Calculated properties

FeSi16H12 (P-1); r²SCAN; volume 17.7 Å³/atom
VCuAg2O4 (Cc); r²SCAN; density 6.15 g/cm³; energy above competing phases 33 meV/atom; cohesive energy 4.53 eV/atom
Pt4BaP6 (R-3); r²SCAN; calculated band gap 1.01 eV
quartz-type GeO2; r²SCAN; energy of formation -1.76 eV/atom; vs experiment: formation enthalpy = -537.6 kJ/mol (hexagonal)
Ru3Ti4(02-21) (R-3); r²SCAN; work function 3.69 eV
Pd4Sb (P-1), (11-2) surface; r²SCAN; surface energy 1.19 J/m2
Zr2NaCS2 (P-3m1); r²SCAN; density 4.55 g/cm³; energy above competing phases 1 meV/atom; cohesive energy 5.88 eV/atom; states at Fermi level 0.19 per eV per atom
ThY2CaTe6 (P-31m); r2SCAN+rVV10; density 5.60 g/cm³; energy above competing phases 56 meV/atom; cohesive energy 4.83 eV/atom
Ti3B4F2 (P-3m1); r²SCAN; bulk modulus 82 GPa
Zn9O8F2 (P-4m2); DD-RSH-CAM with spin-orbit coupling; calculated band gap 4.21 eV
Zn3Mg4O7 (C2/m); HSE; calculated least direct gap 4.83 eV
HfSc22EuTe12S24(010) (Pmm2); r2SCAN+rVV10; surface energy 0.54 J/m2
TiLaN2(001) (P4/nmm); r²SCAN; surface energy 1.36 J/m2
Pd3Rb2S4 (Fmmm); r²SCAN; density 4.56 g/cm³; energy above competing phases -67 meV/atom; cohesive energy 3.71 eV/atom
In2CuAsTe2 (I-4m2); r2SCAN+rVV10; density 5.90 g/cm³; energy above competing phases 2 meV/atom; cohesive energy 3.25 eV/atom
Zn3HgBaTe5 (P213); r2SCAN+rVV10, with faces that a learned potential relaxed and DFT didn't; formation energy of a 5 nm particle, from slabs that a learned potential relaxed and DFT didn't -0.614 eV per atom
Rh2HgS4 (P-3m1); r²SCAN; energy of formation -0.44 eV/atom
Sc7PtPdBi7Sr16O48 (P1); r2SCANh; density 6.54 g/cm³
Al8Re5 (I4/mmm); r²SCAN; density 10.26 g/cm³; cohesive energy 5.42 eV/atom; states at Fermi level 0.537 per eV per atom
ZnAl2O4 spinel (Fd-3m), (100) surface; r²SCAN (remark: may be polar); surface energy 2.29 J/m2
CrFePt2 (I4/mmm), neutral Fe vacancy, Fe-rich; r²SCAN; defect formation energy 1.40 eV
AlCuLi (P3m1); GGA-PBEsol; net moment 0.00 μB/atom
SnRbGeSiP3 (C2/m); r2SCAN+rVV10, for its lowest face; surface energy 0.24 J/m²; ionisation energy of the face 4.08 eV
VO(SO4) (Cc), (010) surface; r2SCAN+U+rVV10; surface energy 0.74 J/m2